| Formula | Case | Theory | Remark | Peak total electron-impact ionization cross section [Å²] |
|---|---|---|---|---|
| gaseous Zn(EtCp) | name: (ethylcyclopentadienyl)zinc | binary-encounter-Bethe (BEB) theory on Hartree-Fock orbitals with an ωB97M-V threshold | this method missed its lab check | 18.9 |
| gaseous SiH(OSiH3) | name: hydrido(siloxo)silicon | binary-encounter-Bethe (BEB) theory on Hartree-Fock orbitals with an ωB97M-V threshold | this method missed its lab check | 9.00 |
| gaseous Mg(tBu)2 | name: bis(tert-butyl)magnesium | binary-encounter-Bethe (BEB) theory on G0W0 levels//ωB97X-D3(BJ) | this method missed its lab check | 28.1 |
| gaseous SiMe2(OSiMe3) | name: dimethyl(trimethylsiloxo)silicon | binary-encounter-Bethe (BEB) theory on Hartree-Fock orbitals with an ωB97M-V threshold | this method missed its lab check | 21.8 |